First-principles data

rev-vdW-DF2//r²SCAN+rVV10 run on amorphous SiO2 surface with an OH density of 4.1 nm⁻², RuO4 adsorbed on a full inhibitor layer of 2,2,6,6-tetramethyl-3,5-heptanedione (enol) (bound by Hthd + OH* → C11H19O2* + H2O; 1.4 per nm²), less one molecule per cell,, cell footprint 1.45 nm² (remark: not checked against measurements; one patch of a glass that a learned potential made; the slab has a lower form) finished: molecular E_ads, negative for exothermic adsorption = -0.39 eV